Calculated properties

At the PBEsol level, GeSi2O6 (C2) (under uniaxial strain of +1.6% in the [100] direction) (remark: doubtful) shows a hole mass (harmonic mean over directions) of 3.155 m_e.
According to PBEsol, Cu2TaNbO6 (R3) (external pressure of 6 GPa) has a hole mass (harmonic mean over directions) of 2.153 m_e.
According to PBEsol, BaPbTi2O6 (P4/mmm) (on the lattice of BaPbHf2O6) (remark: doubtful) has a hole mass (harmonic mean over directions) of 1.586 m_e.
At the r²SCAN+D3(BJ) level, AlB4N3As2 (Cm) shows a hole mass (harmonic mean over directions) of 0.478 m_e.
According to LDA, Al2S3 (R3) has a hole mass (harmonic mean over directions) of 1.357 m_e.
According to vdW-DF, BaAl2TiO6 (R32) has a hole mass (harmonic mean over directions) of 1.032 m_e.
According to PBE+D3(BJ), Al3B5N8 (Imm2) (external pressure of 1.5 GPa) has a hole mass (harmonic mean over directions) of 1.469 m_e.
According to PBE+U, Pb3ZrSn2O9 (Cmmm) (remark: doubtful) has a hole mass (harmonic mean over directions) of 1.758 m_e.
At the revPBE level, TiSiO4 (Cmmm) shows a hole mass (harmonic mean over directions) of 1.974 m_e.
According to rev-vdW-DF2, GeF2 (P212121) ((100) plane strained biaxially by -4.5%, remaining dimensions unchanged) (remark: doubtful) has a hole mass (harmonic mean over directions) of 3.790 m_e.
According to PBE, CdAl2Se4 (Fd-3m) (with the lattice vectors of CdCr2Se4) has a hole mass (harmonic mean over directions) of 0.546 m_e, a shear modulus (Hill average) of 26.21 GPa, a Young's modulus (Hill average) of 70.07 GPa, an elastic constant C11 of 87.99 GPa and an elastic constant C12 of 63.30 GPa.
According to optB88-vdW, 2H-MoTe2 (P63/mmc) ((0001) in-plane biaxial strain of -0.75%) (remark: doubtful) has a hole mass (harmonic mean over directions) of 1.426 m_e.
According to PBEsol+D3, Bi3As5O12 (P1) (remark: doubtful) has a hole mass (harmonic mean over directions) of 3.797 m_e.
According to r2SCAN, Ba2ZrTiO6 (P4/mmm) ((110) in-plane biaxial strain of -2%) (remark: doubtful) has a hole mass (harmonic mean over directions) of 1.344 m_e.
At the PBEsol level, CsPbClBr2 (P4/mmm) shows a hole mass (harmonic mean over directions) of 0.183 m_e.
According to PBE, AlNbC2 (P63mc) (remark: doubtful: the gap is so narrow that the bands may be inverted) has a hole mass (harmonic mean over directions) of 0.559 m_e.
According to PBEsol, YScSi2O7 (C2) ((001) plane strained biaxially by +3.6%, remaining dimensions unchanged) has a hole mass (harmonic mean over directions) of 2.207 m_e, an energy relative to the unstrained cell of 32.02 meV/atom and a mean in-plane stress, positive in tension of 10.97 GPa.
According to MS2, CoAlO3 (R-3) (external pressure of 9 GPa) (remark: doubtful) has a hole mass (harmonic mean over directions) of 3.740 m_e.
According to PBEsol, Sn2GeSi5 (Cmm2) (remark: doubtful: the gap is so narrow that the bands may be inverted) has a hole mass (harmonic mean over directions) of 0.157 m_e.
At the PBEsol level, CsLuC2O6 (C2/c) (under uniaxial strain of +2% in the [100] direction) (remark: doubtful) shows a hole mass (harmonic mean over directions) of 2.617 m_e.
At the vdW-DF-C09 level, NaBa2LaTi4O12 (P4/mmm) (remark: doubtful) shows a hole mass (harmonic mean over directions) of 2.187 m_e.
At the LDA level, As5P3O12 (P1) (remark: doubtful) shows a hole mass (harmonic mean over directions) of 3.979 m_e.
At the LDA level, ZrSiN2O (Cc) (remark: doubtful) shows a hole mass (harmonic mean over directions) of 1.868 m_e.
At the r²SCAN+rVV10 level, YSb3Te6 (R3m) shows a hole mass (harmonic mean over directions) of 0.088 m_e.
According to r2SCAN, NaPSe2 (C2/m) has a hole mass (harmonic mean over directions) of 1.255 m_e.
According to PBEsol, Li4TeSeO8 (Amm2) ((001) plane strained biaxially by +3%, remaining dimensions unchanged) (remark: doubtful) has a hole mass (harmonic mean over directions) of 2.961 m_e.
According to LDA+U, Mg2Pt3O8 (P63mc) has a hole mass (harmonic mean over directions) of 4.059 m_e.
At the PBE level, AlBN2 (Cm) (-0.5% biaxial strain in the (001) plane) (remark: doubtful) shows a hole mass (harmonic mean over directions) of 0.948 m_e.
According to PBEsol+D3(BJ), a sheet of Na2H6SnS6 (remark: doubtful) has a hole mass (harmonic mean over directions) of 2.401 m_e.
According to r2SCAN, La2Y2Sc2O9 (P3m1) (with the lattice vectors of La2Y2Lu2O9) (remark: doubtful) has a hole mass (harmonic mean over directions) of 5.370 m_e.
At the GLLB-SC level, KSrCO3F (P-6m2) (remark: doubtful) shows a hole mass (harmonic mean over directions) of 1.925 m_e.
At the PBEsol level, InAl3N4 (P3m1) ((0001) plane strained biaxially by +2%, remaining dimensions unchanged) shows a hole mass (harmonic mean over directions) of 0.784 m_e, an energy relative to the unstrained cell of 11.65 meV/atom and a mean in-plane stress, positive in tension of 7.875 GPa.